First-principles data

* a regular La-O bond near the interface of amorphous La2O3 on amorphous HfO2, 0.9 Å into the amorphous HfO2 from interface 1, total charge 0, reaction: La-O + H2 → La-H + H-O: HSE06 hybrid DFT (remark: one path at one site in one model; the H2 is bound to the site; not checked against measurements) E$_{IS}$ − E(site⁰) − E(H$_2$, gas) 1.26 eV, E$_{TS}$ − E(site⁰) − E(H$_2$, gas) 1.71 eV, final-state energy, E$_{FS}$, with the bare neutral site and H$_2$ in the gas phase as the energy zero 1.36 eV
* regular Si-O bond near the interface of Si$_4$O$_5$N$_2$ on Si(001), 1.3 Å into the Si from interface 2, total charge 0, reaction: Si-O + H2 → Si-H + H-O: HISS (remark: one path at one site in one model; not checked against measurements) E$_{IS}$ − E(site⁰) − E(H$_2$, gas) 1.03 eV, E$_{TS}$ − E(site⁰) − E(H$_2$, gas) 2.36 eV, final-state energy, E$_{FS}$, with the bare neutral site and H$_2$ in the gas phase as the energy zero 1.06 eV
* O vacancy close to the SiO$_2$/GaN interface for the two polar orientations of GaN, 1.1 Å into the amorphous SiO2 from interface 2, the N face, (000-1), of GaN against SiO2, total charge 0, reaction: Si-Si + H2 → Si-H + H-Si: HISS (remark: one path at one site in one model; not checked against measurements) E$_{IS}$ − E(site⁰) − E(H$_2$, gas) 0.01 eV, E$_{TS}$ − E(site⁰) − E(H$_2$, gas) 2.68 eV, final-state energy, E$_{FS}$, with the bare neutral site and H$_2$ in the gas phase as the energy zero 0.59 eV